## clean tungsten (110) versus OH-terminated amorphous SiO₂ (4.1 OH/nm²), initial uptake of HfCl4 after the inhibitor p-toluidine (100 Pa; a full layer wherever it stays), at 10 Pa precursor
transition-state theory on optB88-vdW//r2SCAN+rVV10 (no better than guessing on published processes) results
remark: r2SCAN+rVV10 missed its lab check on sticking probabilities; first steps on ideal surfaces, not a film's selectivity; one patch of a glass that a learned potential made; the limits are for a further step that takes 1 s or no time; the slab has a lower form; this approach missed its lab check on selectivity
lower bound on the base-10 logarithm of the uptake rate on W(110) relative to SiO₂ at 150 °C: -10.9
lower bound on the base-10 logarithm of the uptake rate on W(110) relative to SiO₂ at 250 °C: -9.8
lower bound on the base-10 logarithm of the uptake rate on W(110) relative to SiO₂ at 350 °C: -9.0
upper limit of log10 of the uptake rate on W(110) over that on SiO₂ at 150 °C: 0.0
upper limit of log10 of the uptake rate on W(110) over that on SiO₂ at 250 °C: -4.4
upper limit of log10 of the uptake rate on W(110) over that on SiO₂ at 350 °C: -4.5